DFT results

With PBEsol, we obtain for the (100) surface of Ti4VBi2 [I4/mcm] (10.4 Å film) an E_vac − EF of 4.00 eV.

With PBEsol+D4, we obtain for a neutral K vacancy in RbKNaSb [F-43m] (32-atom cell) (remark: doubtful: the moment doesn't fit the electron count, so bands are partly filled on this k-mesh) a total spin moment per cell of 0.773 μB and a largest single-site spin moment (m_max) of 0.076 μB.